Simulation summary

Calculations on monoclinic RbGaSe2 (rubidium gallium selenide) (C2/c) with DFT (r2SCAN) yield a bulk modulus of 26 GPa.

Calculations on NdMo6O2S6 (R-3) with DFT (r2SCAN) yield a volume of 17.2 Å³/atom.

With DFT (r2SCAN), we obtain for a (010) slab of orthorhombic Cs2WO4 (cesium tungsten oxide) (Pnma) a surface energy of 0.23 J/m2.

Calculations on a (100) slab of triclinic MgMo9Zn7Al18Ge (P1) with RPBE yield an adsorption energy of H by RPBE of -0.55 eV, an adsorption energy of N by RPBE of -1.08 eV and an adsorption energy of H less that of N by RPBE of 0.53 eV.

Calculations on Pd3Se2 (R32) with DFT (r2SCAN) yield a shear modulus of 33 GPa and a Young's modulus of 89 GPa.

Calculations on orthorhombic K2ZrO3 (potassium zirconium oxide) (Pnma) with DFT (r2SCAN) yield a hole self-trapping energy of 0.71 eV, a depth of the self-trapped hole's level of 2.18 eV and a depth of the level of a hole self-trapped on O of 2.18 eV.

Calculations on the (100) surface of V2O5 (C2) with r²SCAN+rVV10 yield an adsorption energy of whole CH4 in the try's functional of -0.13 eV.

Calculations on tetragonal KCa4Y3ZrSb3Se4Cl (P4/nmm) with DFT (LDA) yield an energy of formation of -1.67 eV/atom.